First-principles data

| Crystal | Method | Remark | Result |
|---|---|---|---|
| Pt(111) on AlF3(11−20) (rhombohedral trifluoride structure) | r2SCAN+rVV10 | - | spacing 2.79 Å |
| cubic CdSe(110)/InGaAs2(112) [zincblende (110)] heterojunction, fit 2 | r2SCAN+rVV10 with HSE06 band edges | not checked against measurements | valence offset (film less substrate) -0.97 eV; conduction offset (film less substrate) -0.14 eV |
| TaNi2Ga on 3C-SiC(100) | r2SCAN with HSE06 band edges | this method failed its lab check | electron barrier 0.77 eV; hole barrier 1.45 eV |
| crystalline Rh3Pb/amorphous HfO2 interface | r2SCAN with HSE06 band edges | a learned potential made the glass; doubtful | hole barrier 3.281 eV |
| Pt3Sn(111) in contact with CaWO4(112) | r2SCAN+rVV10 | this method failed a lab check: a work of adhesion's change between two substrates | work of separation 0.62 J/m²; work of adhesion (at most twice the metal's surface energy) 0.62 J/m²; contact angle 130 degrees |
| AlInP2(001) [zincblende (100)]/CuBr(100) heterojunction, fit 2 | r2SCAN+rVV10 | this method missed its lab check | valence offset (film less substrate) -0.87 eV; conduction offset (film less substrate) 0.07 eV |
| PtSb(10-10)/Bi2Se3O10(110) Schottky contact | r2SCAN+rVV10 with HSE06 band edges | this method failed a lab check: a barrier's change between two metals on one substrate | hole barrier 3.57 eV |
| LaRh3 on GaN(000-1) | r2SCAN with HSE06 band edges | this method failed its lab check | electron barrier 1.29 eV; hole barrier 1.86 eV |